{"compound": "AuPdLaSr", "space_group": "Amm2", "method": "r²SCAN", "states at Fermi level with spin-orbit coupling [per eV per atom]": 0.66}
{"compound": "Al2W", "space_group": "Cmcm", "method": "r²SCAN", "colour CIELAB (L*)": 73, "colour CIELAB (a*)": -1, "colour CIELAB (b*)": -3, "colour CIELAB (C*)": 3}
{"compound": "AgCuBa3", "space_group": "C2/m", "method": "r2SCAN+rVV10", "electrons per atom (filled shells, Ba 5p)": 6.0, "band centre from the Fermi level (filled shells, Ba 5p) [eV]": -14.42, "electrons per atom (filled shells, Cu 3d)": 9.9, "band centre from the Fermi level (filled shells, Cu 3d) [eV]": -3.03, "electrons per atom (filled shells, Ag 4d)": 9.9, "band centre from the Fermi level (filled shells, Ag 4d) [eV]": -4.92}
{"compound": "CaNbO3", "space_group": "Pnma", "method": "r²SCAN", "wavelength (dip in reflectance) [nm]": 520, "reflectance (dip in reflectance) [%]": 1}
{"compound": "Li4FeW3O12", "space_group": "P2", "method": "r2SCAN+U", "electron mass (along b) [m_e]": 1.9, "electron mass (at 10° from [10−1]) [m_e]": 2.2, "electron mass (at 10° from [101]) [m_e]": 5.3}
{"compound": "BiSc6As3P2", "space_group": "C2/m", "method": "r²SCAN", "mean Bader basin volume (Sc) [Å³]": 11.2, "mean Bader basin volume (Bi) [Å³]": 35.0, "mean Bader basin volume (As) [Å³]": 30.4, "mean Bader basin volume (P) [Å³]": 29.2}
{"compound": "IrCo3La8", "space_group": "Cm", "method": "r²SCAN", "mean Bader basin volume (La) [Å³]": 36.0, "mean Bader basin volume (Co) [Å³]": 26.7, "mean Bader basin volume (Ir) [Å³]": 35.5}
{"compound": "Y4C7", "space_group": "P21/c", "method": "r²SCAN", "bulk over shear modulus": 1.79, "longitudinal sound speed [km/s]": 6.70, "transverse sound speed [km/s]": 3.79, "mean sound speed [km/s]": 4.21, "Debye temperature [K]": 515, "minimum lattice thermal conductivity [W/(m K)]": 1.3}
{"compound": "CH4FrN3", "space_group": "Pnma", "method": "r2SCAN+rVV10", "distance to the next valence band [eV]": 0.00}
{"compound": "Tl2SbCl5", "space_group": "C2", "method": "r2SCAN+rVV10", "hole mass (along b) [m_e]": 0.80, "hole mass (along c) [m_e]": 1.3, "hole mass (normal to the bc plane) [m_e]": 27}
{"compound": "LiTl2CrBr6", "space_group": "P21/c", "method": "r2SCAN+U+rVV10", "volume [Å³ per atom]": 27.3}
{"compound": "CuRh5Mn2B2", "space_group": "P4/mbm", "method": "r²SCAN", "mean Bader basin volume (Mn) [Å³]": 10.8, "mean Bader basin volume (Rh) [Å³]": 15.5, "mean Bader basin volume (Cu) [Å³]": 10.9, "mean Bader basin volume (B) [Å³]": 6.5}
{"compound": "ordered Mg0.5Cd0.5InCl3", "space_group": "P4mm", "method": "HSE06", "calculated least direct gap [eV]": 3.71, "calculated band gap with spin-orbit coupling [eV]": 3.43}
{"compound": "ScAmSb", "space_group": "P4/nmm", "method": "r2SCAN+rVV10", "mean Bader basin volume (Am) [Å³]": 27.2, "mean Bader basin volume (Sc) [Å³]": 15.2, "mean Bader basin volume (Sb) [Å³]": 39.7}
{"compound": "RbKMnBr4", "space_group": "P21/m", "method": "HSE06", "calculated band gap [eV]": 4.86}
{"compound": "InAuAg", "space_group": "P4/nmm", "method": "r²SCAN", "formation energy [eV per atom]": -0.11}
{"compound": "ordered SrIn0.5Ga3.5", "space_group": "P-4m2", "method": "r²SCAN", "elastic constant (C11) [GPa]": 80.6, "elastic constant (C12) [GPa]": 51.1, "elastic constant (C13) [GPa]": 29.8, "elastic constant (C33) [GPa]": 119, "elastic constant (C66) [GPa]": 32.2}
{"compound": "AlLa2Sb4", "space_group": "P-4m2", "method": "r2SCAN+rVV10", "band centre from the Fermi level (filled shells, Sb 5s) [eV]": -9.55, "electrons per atom (filled shells, Sb 5p)": 3.5, "band centre from the Fermi level (filled shells, Sb 5p) [eV]": -2.85}
{"compound": "Ta6MnAl6", "space_group": "R-3m", "method": "r²SCAN", "formation energy [eV per atom]": -0.33}
{"compound": "SnCuNd3Se7", "space_group": "P63", "method": "r2SCAN+rVV10", "remark": "4f levels left out", "gap slope with pressure [meV/GPa]": 21.0, "calculated gap slope with log volume [eV]": -1.11, "calculated least direct gap slope with log volume [eV]": -1.26, "hydrostatic bulk modulus [GPa]": 53.2}
{"compound": "C13H19ClINO", "space_group": "P-1", "method": "r2SCAN+rVV10", "electrons per atom (filled shells, C 2p)": 2.8, "band centre from the valence band top (filled shells, C 2p) [eV]": -5.30, "electrons per atom (filled shells, H 1s)": 0.6, "band centre from the valence band top (filled shells, H 1s) [eV]": -5.57, "electrons per atom (filled shells, O 2p)": 4.5, "band centre from the valence band top (filled shells, O 2p) [eV]": -4.20}
{"compound": "TaRuSi", "space_group": "Ima2", "method": "r²SCAN", "reflectance (450 nm) [%]": 51, "reflectance (550 nm) [%]": 55, "reflectance (633 nm) [%]": 53, "reflectance (650 nm) [%]": 53}
{"compound": "Al2Fe2CaB", "space_group": "P4/mmm", "method": "r²SCAN", "interband ε2 (0.5 eV)": 40, "interband ε2 (0.75 eV)": 33, "interband ε2 (1 eV)": 24, "interband ε2 (1.25 eV)": 20, "interband ε2 (1.5 eV)": 18, "interband ε2 (2 eV)": 13}
{"compound": "InIr6La12", "space_group": "Im-3", "method": "r²SCAN", "states at Fermi level with spin-orbit coupling [per eV per atom]": 0.79}